Calculated properties

| compound | case | theory | remark | result |
|---|---|---|---|---|
| Si vacancy with added H near the interface of SiO2 on Si(001) (model 3) | z = 3.4 Å into Si, with z = 0 at interface 1 | r²SCAN | one site in one model; includes a wider rearrangement of the stack; its rebonding leaves an atom further out short of a bond; the same calculation in HSE06 missed its lab check | transition level above valence band of Si (0/-1) 0.47 eV |
| interstitial O near the interfaces of HfO2 over SiO2 on Si(110) | Δz = 0.4 Å into Si from interface 1 (top (110) face, Si against SiO2), 2 Si bonded in the 0 state, 2 Si in the -2 state | HISS | one site in one model; one charge is only metastable; its depth differs with its charge; the same calculation in HSE06 missed its lab check | transition level above valence band of Si (0/-2) 2.26 eV |
| fluorine–oxygen-vacancy complex in the vicinity of the Si(001)–Si4O5N2 interface | distance from interface 1 into the amorphous Si4O5N2: 1.5 Å | HSE | one site in one model; a metastable level; the passivant doesn't stay bonded at the defect; its rebonding leaves an atom further out short of a bond; this method missed its lab check | transition level above valence band of Si (+1/0) 1.13 eV; transition level above valence band of Si (0/-1) 0.43 eV |
| N on Si's site near the interface of Si3N4 on Si(001) | 2.1 Å into the Si from interface 1 | TASK | one site in one model; includes a wider rearrangement of the stack; the same calculation in HSE06 missed its lab check | transition level above valence band of Si (+1/0) 0.28 eV; transition level above valence band of Si (0/-1) 0.79 eV |
| interstitial O atom near the interface of a HfO2 layer on Si(001) | 0.6 Å into the Si from interface 1, the upper (001) face of Si against HfO2, bonded to 2 Si at charge 0, bonded to 1 Hf + 1 Si at charge -2 | TASK | one site in one model; one charge is only metastable; not converged with the cell's size; its depth differs with its charge; the same calculation in HSE06 missed its lab check | transition level above valence band of Si (0/-2) 2.13 eV |